LaGeBi (Cmcm) by r²SCAN+rVV10 -> absorption of a small sphere in water (400 to 700 nm) 16 μm²/μm³, absorption of a small sphere in water (700 to 1350 nm) 5.1 μm²/μm³
La4GeSiSe2 (Imma) by r²SCAN+rVV10 -> absorption of a small sphere in water (400 to 700 nm) 14 μm²/μm³, absorption of a small sphere in water (700 to 1350 nm) 7.7 μm²/μm³
Sr$_3$Al$_4$ (Immm) by DFT-r2SCAN -> absorption of a small sphere in water (400 to 700 nm) 24 μm²/μm³, absorption of a small sphere in water (700 to 1350 nm) 6.2 μm²/μm³
Rh2ZnSn (P4/mmm) by DFT-r2SCAN -> absorption of a small sphere in water (400 to 700 nm) 17 μm²/μm³, absorption of a small sphere in water (700 to 1350 nm) 6.1 μm²/μm³
MgAu$_2$Sn (Cmcm) by DFT-r2SCAN -> absorption of a small sphere in water (400 to 700 nm) 9.5 μm²/μm³, absorption of a small sphere in water (700 to 1350 nm) 1.7 μm²/μm³
PtCu$_8$Au$_2$ (Immm) by DFT-r2SCAN -> absorption of a small sphere in water (400 to 700 nm) 22 μm²/μm³, absorption of a small sphere in water (700 to 1350 nm) 4.0 μm²/μm³
NbPdAl (Cmcm) by DFT-r2SCAN -> absorption of a small sphere in water (400 to 700 nm) 15 μm²/μm³, absorption of a small sphere in water (700 to 1350 nm) 4.8 μm²/μm³
Nb$_{12}$AlSn$_3$ (Pmmm) by DFT-r2SCAN -> absorption of a small sphere in water (400 to 700 nm) 11 μm²/μm³, absorption of a small sphere in water (700 to 1350 nm) 4.4 μm²/μm³